At the r2SCAN level, MoHfN$_{2}$ (space group P$\bar{6}$) shows a density of states within about 0.4 eV of the Fermi level of 0.190 states/eV per atom.